- HfN (space group Fm-3m), K migration by the vacancy mechanism, on Hf's site, paired with a vacancy of Hf, rich limits set by the pure elements or spontaneous vacancies, ignoring other compounds: optB86b-vdW on r2SCAN geometries (remark: the same calculation in r2SCAN missed its lab check; diffusion in real samples may be far faster) activation energy for diffusion including vacancy formation in the hafnium-rich limit 6.10 eV, activation energy for diffusion including vacancy formation in the nitrogen-rich limit 4.44 eV
- TiTaN2 (space group I41/amd), vacancy-assisted zinc migration, ordered alloy, substitutional on the N site, paired with a N vacancy: r²SCAN (remark: this method missed its lab check; diffusion in real samples may be far faster) Q with thermal equilibrium vacancies (relative to N2) 4.18 eV
- HfB2 (space group P6/mmm), Zr migration by the vacancy mechanism, on Hf's site, paired with a vacancy of Hf, rich limits set by the pure elements or spontaneous vacancies, ignoring other compounds: optB86b-vdW on r2SCAN geometries (remark: the same calculation in r2SCAN missed its lab check; may not be converged with the cell's size; diffusion in real samples may be far faster) activation energy for diffusion including vacancy formation in the hafnium-rich limit 11.28 eV, activation energy for diffusion including vacancy formation in the boron-rich limit 8.16 eV
- Ni2Si (space group Pnma), Y migration by the vacancy mechanism, on Ni's site, paired with a vacancy of Ni, axes b < a < c, rich limits set by the pure elements or spontaneous vacancies, ignoring other compounds: optB86b-vdW on r2SCAN geometries (remark: the same calculation in r2SCAN missed its lab check; an upper bound; diffusion in real samples may be far faster) activation energy for diffusion including vacancy formation in the nickel-rich limit 2.18 eV, activation energy for diffusion including vacancy formation in the silicon-rich limit 1.37 eV
- Mo3Al (space group Pm-3n), vacancy-assisted gallium migration, Ga_Mo + V_Mo start, lowest-energy pair with Ga on the Al site, rich limits from the elemental phases or spontaneous vacancy formation, competing phases ignored: RPBE on r2SCAN geometries (remark: the same calculation in r2SCAN missed its lab check; an upper bound; diffusion in real samples may be far faster) activation energy for diffusion including vacancy formation in the molybdenum-rich limit 5.15 eV, activation energy for diffusion including vacancy formation in the aluminum-rich limit 4.85 eV
- Ti2AlN (space group P63/mmc), vacancy-assisted hafnium migration, on the Al sublattice, in a pair with one Al vacancy: optB86b-vdW on r2SCAN geometries (remark: the same calculation in r2SCAN missed its lab check; an upper bound; diffusion in real samples may be far faster) Q with thermal equilibrium vacancies (relative to bulk Al) 3.88 eV
- ZrC (zirconium carbide) (space group Fm-3m), vacancy-assisted indium migration, C sublattice, paired with V_C, rich limits at the elemental references or the onset of spontaneous vacancy formation, other compounds not considered: optB86b-vdW on r2SCAN geometries (remark: the same calculation in r2SCAN missed its lab check; diffusion in real samples may be far faster) activation energy for diffusion including vacancy formation in the zirconium-rich limit 3.32 eV, activation energy for diffusion including vacancy formation in the carbon-rich limit 4.51 eV
- TaSi2 (tantalum disilicide) (space group P6222), vacancy-assisted bismuth migration, Si sublattice, paired with V_Si, rich limits at the elemental references or the onset of spontaneous vacancy formation, other compounds not considered: RPBE on r2SCAN geometries (remark: the same calculation in r2SCAN missed its lab check; diffusion in real samples may be far faster) activation energy for diffusion including vacancy formation in the tantalum-rich limit 1.61 eV, activation energy for diffusion including vacancy formation in the silicon-rich limit 2.28 eV